Calculations on polar orthorhombic (Pca21) HfO2 with Al on 12.5% of the cation sites and F on 6.25% of the anion sites (stress-free, one quasi-random Hf28Al4O60F4 cell, uniform polarization reversal with oxygen crossing the cation planes, through Pbcm) with DFT (LDA) (remark: not checked against measurements; a more distorted form of the stress-free polar phase is lower) yield a switching barrier E$_b$ of 143.3 meV per formula unit, an end-point energy difference of the switching path (final minus initial) at fixed dopant arrangement of 16.4 meV per formula unit and a ½ΔP on switching, c-axis component of 79.5 μC/cm2.
With r²SCAN-D4//PBE0-D3(BJ), we obtain for the gas-phase reaction Mn(CF3)(CO)5 → Mn(CF3)(CO)4 + CO (remark: this method missed its lab check) an enthalpy of bond dissociation at 298 K of 161.5 kJ mol⁻¹.
Calculations on the reaction CH3O3S* + H2 → MeSO3H + H* at a full inhibitor layer of methanesulfonic acid (bound by MeSO3H + NH2* → CH3SO3* + NH3; 3.4 per nm²) on amorphous Si$_3$N$_4$ surface with 4.3 NH$_2$ nm⁻² and 4.3 NH nm⁻² (1.16 nm² cell, gas at 10 Pa) with transition-state theory on ωB97M-V//r²SCAN+rVV10 (remark: r2SCAN+rVV10 missed its lab check on layers' densities and losses; its edge-sharing tetrahedra may be unusually reactive; one patch of a glass that a learned potential made; the slab has a lower form) yield an E$_a$(from adsorbed state, 250 °C) in the Arrhenius rate law of 2.28 eV, a log10(k/s⁻¹) from the adsorbed state at 250 °C of -12.4, a log10 of the reverse rate constant in s⁻¹ at 250 °C of -0.2, a k$_B$ T² d ln k$_{des}$/dT for the gaseous product at 250 °C of 0.60 eV, a log10 of the rate coefficient for desorption of the gaseous product in s⁻¹ at 250 °C of 10.3 and a decadic logarithm of the reaction probability per incident molecule at 250 °C of -25.2.
Calculations on the reaction SiH2(NEt2)2 → SiH(NEt2)2* + H* (SiH2(NEt2)2 = bis(diethylamino)silane) on bare W(110) surface (1.13 nm² cell) with RPBE//r²SCAN+rVV10 (remark: r2SCAN+rVV10 missed its lab check on barriers; crowded by its periodic images) yield an activation barrier from the adsorbed state of 0.05 eV.
Calculations on polar orthorhombic (Pca21) ZrO2 with Sc on 6.25% of the cation sites and compensating vacancies on 1.56% of the O sites ((111) film at -1% biaxial strain, one quasi-random Zr30Sc2O63 cell, uniform polarization reversal with oxygen crossing the cation planes, through Pbcm) with r²SCAN+rVV10 yield a V‡ per cation site of 32.99 Å^3 and a computed energy gap (at the transition state) of 3.6 eV.
Calculations on Ru(PF$_3$)$_2$* → Ru(PF$_3$)* + PF$_3$* on Al-terminated RuAl(100) with optB88-vdW//rev-vdW-DF2 (remark: the same calculation in rev-vdW-DF2 missed its lab check) yield an energy barrier for the surface reaction from the adsorbed initial state of 1.87 eV.
With HSE06//r²SCAN+rVV10, we obtain for the removal of one surface atom as GeBr2(g) on initially bare Ge(100), with buckled dimers (p(2×2)), after adsorbing 3.1 HBr per nm² (1.28 nm² cell) (remark: not checked against measurements; an upper bound) a removal energy at the easiest site found, with any ligands taken from the surface of 3.71 eV.
Calculations on the gas-phase dissociation P(iPr)Cl2 → P(iPr)Cl + Cl with ωB97M-V//ωB97X-D3(BJ) (remark: not checked against measurements) yield a 0 K bond dissociation energy of 3.54 eV.